Computed values

[transition-state theory with Eckart tunneling on ωB97M-V//ωB97X-D3(BJ)] gas-phase protolysis MoO2Br2 + (CH3)2NNH2 → MoO2(CH3N(CH3)NH)Br + HBr (remark: this method missed its lab check on rates): log10 of the reaction probability per collision (100 °C, high-pressure limit) = -8.0, log10 of the reaction probability per collision (200 °C, high-pressure limit) = -7.7, log10 of the reaction probability per collision (300 °C, high-pressure limit) = -7.5, log10 of the reaction probability per collision (400 °C, high-pressure limit) = -7.4
[transition-state theory with Eckart tunneling on ωB97M-V//ωB97X-D3(BJ)] silyl-transfer reaction TaF5 + Si2H6 → Ta(SiH3)F4 + SiH3F in the gas phase (remark: not checked against measurements): log10 of the reaction probability per collision (100 °C, high-pressure limit) = -20.1, log10 of the reaction probability per collision (200 °C, high-pressure limit) = -17.0, log10 of the reaction probability per collision (300 °C, high-pressure limit) = -14.9, log10 of the reaction probability per collision (400 °C, high-pressure limit) = -13.4